DFT results

Calculations on the displacement of one H₂O from [Zn(H₂O)₆]²⁺(aq) by CH₂N₅⁻(aq) to form [Zn(CH₂N₅)(H₂O)₅]⁺(aq) (ligand, in any protonation state: 5-aminotetrazolate) with r2SCAN-D4/SMD//B3LYP-D4 with no outer waters (remark: the same calculation in ωB97M-V/SMD missed its lab check; the method's mean absolute error on like measurements is 8.8 log units) yield a lg K for complex formation at 25 °C of 5.1.